According to PBEsol, CaGe2Te3 in Immm (remark: without LO-TO splitting) has a maximum zone-center phonon frequency (no LO-TO splitting) of 227 cm⁻¹. According to SCAN, TiSn in I4/mmm has a density of states N(E) averaged over approximately EF ± 0.2 eV of 0.916 states/eV per atom and a mean Fermi velocity ⟨vF⟩ of 3.378 10⁵ m/s. According to r2SCAN, Cr2TiNbN4 in P2/m (spins up-up-down) has a net magnetic moment μ of 0.14 Bohr magnetons per atom. At the PBEsol level, LaTaSbO₆ in P312 shows a ΔHf of -2.58 eV/atom.